DFT results

We ran MACE-MPA-0 (machine-learned potential) on the neutral Ge self-interstitial in rhombohedral CaGe2P2 (space group R-3m) (relative to the pure elements, supercell of 35 atoms) (remark: doubtful: it includes the strain energy of another functional's geometry) and found that its formation energy is 2.41 eV.